crystal; system; functional; remark; result
Al(CH₃CH(CH₂)CH₃)I2 surface species on γ-TiAl(110) cut so that Al forms the outermost layer; -; rev-vdW-DF2; "this method missed its lab check; some starts fell apart, so it may be short-lived"; "adsorption energy, with more negative values meaning stronger binding -1.98 eV; formation energy referenced to solid Al and gas-phase CH₄, HI and H₂ -1.38 eV"
1,3-dimethylimidazol-2-ylidene adsorbed on amorphous Al2O3 with 7.2 OH per nm²; coverage 0.90 per nm², intact; ωB97M-V//r2SCAN+rVV10; "not checked against measurements; one small patch, and a learned potential made the glass; the surface is metastable, as it has a lower form"; Ead (negative values indicate attraction to the surface) -1.93 eV
N2O adsorbed on α-cristobalite SiO2(101) with 2.4 OSiMe3 and 2.4 OH per nm²; coverage 0.61 per nm², intact; RPBE-D3//r2SCAN+rVV10; "not checked against measurements; one of several forms of this termination; at best metastable, as a reacted form is lower in r2SCAN+rVV10"; Ead (negative values indicate attraction to the surface) -0.27 eV
NF₃ adsorbed on a bare anatase TiO₂(101) slab; adsorbed without dissociation, 0.86/nm²; HSE06-D3//r2SCAN+rVV10; "not checked against measurements; at best metastable, as a reacted form is lower in r2SCAN+rVV10"; Ead (negative values indicate attraction to the surface) -0.35 eV
BHCl2 adsorbed on Rh(211); -; optB88-vdW//rev-vdW-DF2; "the same calculation in rev-vdW-DF2 missed its lab check; some starts fell apart, so it may be short-lived"; "adsorption energy, with more negative values meaning stronger binding -1.96 eV; E_f [HCl(g)/BH₃(g)/H₂(g) reference] -3.75 eV"
N2 adsorbed on Si-terminated TaSi2(10-12); -; r2SCAN+rVV10//rev-vdW-DF2; the same calculation in rev-vdW-DF2 missed its lab check; "adsorption energy, with more negative values meaning stronger binding -0.41 eV; energy of formation from NH₃(g) and H₂(g) 1.58 eV"
cyclo-CH(SiH₃)CHCHCHCH adsorbed on the Co/Si-terminated CoSi(100) surface; -; optB88-vdW//rev-vdW-DF2; "the same calculation in rev-vdW-DF2 missed its lab check; some starts fell apart, so it may be short-lived"; "adsorption energy, with more negative values meaning stronger binding -2.00 eV; E_f [SiH₄(g)/CH₄(g)/H₂(g) reference] 3.96 eV"
H₂O/Ru(101̄5) with 1.8 acac nm⁻² preadsorbed; 1.69 nm² cell, acac: acetylacetonate; r2SCAN+rVV10//rev-vdW-DF2; the same calculation in rev-vdW-DF2 missed its lab check on clean surfaces; adsorption energy, with more negative values meaning stronger binding -1.35 eV
SiI4 adsorbed on Si(100)-(2×1), with one H on each dimer atom; coverage 0.85 per nm², intact; r2SCAN+rVV10; not checked against measurements; Ead (negative values indicate attraction to the surface) -0.45 eV
hexafluoroacetylacetone (enol) adsorbed on β-Si3N4(0001) with 6.0 F and 6.0 NH per nm²; adsorbed without dissociation, 0.67/nm²; ωB97M-V//r2SCAN+rVV10; not checked against measurements; Ead (negative values indicate attraction to the surface) -0.63 eV
CH₄ on dimer-reconstructed diamond(100) (2×1) with a single H on each dimer atom; adsorbed without dissociation, 0.99/nm²; HSE06-D3//r2SCAN+rVV10; not checked against measurements; Ead (negative values indicate attraction to the surface) -0.12 eV
AlMe2Cl adsorbed on bare Si0.5Ge0.5(100), with buckled dimers (p(2×2)); adsorbed without dissociation, 0.82/nm²; r2SCAN+rVV10; "this method missed its lab check; one random arrangement of the alloy; counts from the monomer, though the vapour can be largely dimers; at best metastable, as a reacted form is lower in r2SCAN+rVV10"; Ead (negative values indicate attraction to the surface) -1.83 eV
SiH₄ adsorbate on non-crystalline Ta₂O₅ with an areal density of 4.7 OH groups per nm²; adsorbed without dissociation, 0.79/nm²; RPBE-D3//r2SCAN+rVV10; "not checked against measurements; one small patch, and a learned potential made the glass; the surface is metastable, as it has a lower form"; Ead (negative values indicate attraction to the surface) -0.38 eV
Si-terminated NbSi₂(101̄2) slab with adsorbed cyclo[CH₂CH₂CH₂CH₂CH₂]; -; optB88-vdW//rev-vdW-DF2; the same calculation in rev-vdW-DF2 missed its lab check; "adsorption energy, with more negative values meaning stronger binding -0.53 eV; energy of formation from CH₄(g) and H₂(g) 2.95 eV"
SiMe2Cl2 adsorbed on bare W(110); coverage 0.88 per nm², intact; rev-vdW-DF2; "the same calculation in r2SCAN+rVV10 missed its lab check; at best metastable, as a reacted form is lower in r2SCAN+rVV10"; Ead (negative values indicate attraction to the surface) -0.70 eV
SiBr₄/hydroxylated m-ZrO₂(1̄11), bridging OH density 4.5 nm⁻²; adsorbed without dissociation, 0.75/nm²; r2SCAN+rVV10; "not checked against measurements; partly dissociated, with a bond stretched by over 18%; a bond of the surface opens"; Ead (negative values indicate attraction to the surface) -2.28 eV
Hf(NEt2)4 adsorbed on bare β-Mo2N(001); coverage 0.69 per nm², intact; vdW-DF2; "the same calculation in r2SCAN+rVV10 missed its lab check; the surface is metastable, as it has a lower form"; Ead (negative values indicate attraction to the surface) -1.21 eV
CO adsorbed on hydroxylated β-Ga2O3(010), with 5.8 terminal OH and 5.8 bridging OH per nm²; coverage 0.73 per nm², intact; r2SCAN+rVV10; not checked against measurements; Ead (negative values indicate attraction to the surface) -0.34 eV
RuO₄ adsorbate on a clean NiSi(010) substrate, space group Pnma (No. 62, standard setting), b shortest; adsorbed without dissociation, 0.89/nm²; rev-vdW-DF2; "not checked against measurements; may include a relaxation of the slab itself; partly dissociated, with a bond stretched by over 18%; the thin slab distorts; the surface is metastable, as it has a lower form; at best metastable, as a reacted form is lower in r2SCAN+rVV10"; Ead (negative values indicate attraction to the surface) -6.82 eV
(1,3-cyclohexadiene)(methylcyclopentadienyl)iridium adsorbed on bare Cu(111); coverage 0.67 per nm², intact; rev-vdW-DF2; the same calculation in r2SCAN+rVV10 missed its lab check; Ead (negative values indicate attraction to the surface) -0.70 eV
CH4 adsorbed on bare GaN(10-10); coverage 1.01 per nm², intact; ωB97M-V//r2SCAN+rVV10; not checked against measurements; Ead (negative values indicate attraction to the surface) -0.30 eV
CH₃/NiAl(110) adsorption system (Al/Ni-terminated, 12.8 Al/nm² preadsorbed); supercell area of 0.94 nm²; optB88-vdW//rev-vdW-DF2; "the same calculation in rev-vdW-DF2 missed its lab check on clean surfaces; the surface itself rearranges"; "adsorption energy, with more negative values meaning stronger binding -2.34 eV; ΔE_ads relative to the clean surface (positive = weaker adsorption) -0.75 eV"
bis(cyclopentadienyl)ruthenium adsorbed on a bare Ni(111) slab; adsorbed without dissociation, 1.20/nm²; vdW-DF2; "the same calculation in r2SCAN+rVV10 missed its lab check; at best metastable, as a reacted form is lower in r2SCAN+rVV10"; Ead (negative values indicate attraction to the surface) -0.50 eV
surface-bound C₂H₆ on silicon-terminated CoSi₂(111); -; optB88-vdW//rev-vdW-DF2; the same calculation in rev-vdW-DF2 missed its lab check; "adsorption energy, with more negative values meaning stronger binding -0.26 eV; energy of formation from CH₄(g) and H₂(g) 0.46 eV"